## S substituting for Al at the Σ3 (111)[1-10] symmetric tilt grain boundary in CsCl-type RuAl, 1.62 solute atoms per nm²
r2SCAN results
remark: not checked against measurements
segregation energy from the same sort of site in bulk RuAl (negative if bound) (most stable site): -0.52 eV